the reaction Al(N(CH3)2)2* → Al(N(CH3)2)* + N(CH3)2* on Al/Cu-terminated η2-CuAl(001) (axes b < c < a) was studied in rev-vdW-DF2 (remark: the barrier may be too low, as DFT didn't follow the whole path), where its Al-N distance in the transition state (breaking bond) equals 3.27 Å, its magnitude of the transition state's imaginary frequency (rigid slab) equals 67 cm-1, its net Bader charge on the adsorbate in the transition state equals -1.09 e and its zero-point correction to the forward barrier equals -0.07 eV.
C54 TiSi2 with Mo substituted on Si sites at the (113) twin boundary (one solute atom per 0.72 nm², with a the shortest axis and c the longest) was studied in DFT-PBEsol (remark: not checked against measurements), where its segregation energy from a substitutional site in bulk TiSi2 (negative if bound) (most stable site) equals -1.86 eV.
the aqueous cleavage of the Si-C bond of Si(OH)3-CH2SiH3 (a cluster model of SiC or SiCO) by HF (6 further explicit waters, etchant at 1 mol/L, dissociative path) was studied in PBE0-D3(BJ)/SMD//B3LYP-D4 (remark: this method missed its lab check), where its Gibbs energy barrier at 25 °C (largest rise from the reactants or any minimum reached first) equals 154.3 kJ/mol and its log10 of the Eyring rate per bond in s⁻¹ (25 °C, 1 mol/L of etchant) equals -14.2.
The complex formed by a Zn substitutional and a Pt substitutional in diamond cubic Si (charge -1, spin 1/2, about Cs symmetry, nucleus: Pt with 3 Si at 2.32 to 2.34 Å and 1 Zn at 2.54 Å, part of the defect and with the most spin) was studied in r2SCAN on HSE06 geometries (remark: transition-metal guests' couplings missed their lab check; sensitive to the k-mesh; much of the isotropic part may be the PAW potential's error; rough, as it's sensitive to the k-mesh; the orbital term is left out, and may be large; in a test radical the isotropic part was over 25% off the all-electron value), where its isotropic ¹⁹⁵Pt hyperfine coupling a equals -375 MHz.